Formula; Space group; Functional; Result
Fe2PdSb2Te4; P21/c, monoclinic; r2SCAN+rVV10; "site magnetic moment (max.) 2.14 μ_B; volume magnetization μ_0M 0.00 T; unsigned degree of spin polarisation at E_F 0.0 %; ferromagnetic stabilization energy relative to the lowest competing magnetic order -31 meV per magnetic atom"
LaPt2B (lanthanum platinum boride); P6222, hexagonal; r²SCAN; enthalpy of formation -1.0 eV atom⁻¹
⅔ CH3 + ⅓ SiH3 on Si(111) at −2.5% strain; -; LDA; "reaction energy for surface grafting 0.148 eV per site; ionisation energy 4.08 eV"
ordered Cs0.5K0.5MgF3; P4/mmm, tetragonal; r²SCAN; enthalpy of formation -3.5 eV atom⁻¹